DFT results

orthorhombic manganese iron chloride (Mn2FeCl6) in Pnnm by a study of an altermagnet's splitting in HSE06 (with r2SCAN+U+rVV10's k-mesh correction) (remark: from a coarse k-mesh) => mean altermagnetic spin-splitting energy calculated with the HSE06 hybrid functional 0.089 eV
TaI2Cl2 in Immm by r2SCAN+rVV10 => cell volume per atom 31 Å3/atom